Simulation summary

According to rev-vdW-DF2, Mg2Zr2Hg (#139) has a density of states within about 0.2 eV of the Fermi level of 0.919 states/eV per atom.